DFT results

rev-vdW-DF2 run on pristine m-HfO2(001), ordered monolayer of the phosphonic acid C8H19O3P (R-PO(OH)2 → RPO3H* + H*, R = octyl, H* on a surface anion) (remark: not checked against measurements; a small difference, which magnifies errors; at one density or more, protons moved, so the layer isn't quite the equation's product; at one density or more, includes a rearrangement of the surface) finished: ΔE per added molecule (2.53 → 3.79 molecules/nm², ΔE < 0 favorable) = -3.4 eV
rev-vdW-DF2//r2SCAN+rVV10 run on bare Cu(110), inhibitor layer of butanethiol (bound by BuSH → C4H9S* + ½ H2), 1.08 nm² cell (remark: r2SCAN+rVV10 missed its lab check on layers' densities and losses) finished: stepwise reaction energy per added molecule for a coverage increase from 5.6 to 6.5 molecules/nm² = 0.17 eV
rev-vdW-DF2 run on pristine (0001) facet of Ru, ordered monolayer of the carboxylic acid C3H6O2 (R-COOH → RCOO* + ½ H2, R = ethyl) (remark: not checked against measurements; a small difference, which magnifies errors) finished: ΔE per added molecule (3.97 → 4.54 molecules/nm², ΔE < 0 favorable) = -2.3 eV, ΔE per added molecule (4.54 → 5.29 molecules/nm², ΔE < 0 favorable) = -1.1 eV
r2SCAN+rVV10 run on amorphous SiO2 with 4.1×10¹⁴ OH/cm², inhibitor layer of pivalic acid (bound by tBuCOOH + OH* → C5H9O2* + H2O), lateral cell area: 1.45 nm² (remark: this method missed its lab check on layers' densities and losses; one patch of a glass that a learned potential made; the slab has a lower form) finished: stepwise reaction energy per added molecule for a coverage increase from 0 to 0.7 molecules/nm² = -0.32 eV, stepwise reaction energy per added molecule for a coverage increase from 0.7 to 1.4 molecules/nm² = -0.15 eV, stepwise reaction energy per added molecule for a coverage increase from 1.4 to 2.1 molecules/nm² = 0.17 eV, stepwise reaction energy per added molecule for a coverage increase from 2.1 to 2.8 molecules/nm² = 0.12 eV, stepwise reaction energy per added molecule for a coverage increase from 2.8 to 3.4 molecules/nm² = 1.29 eV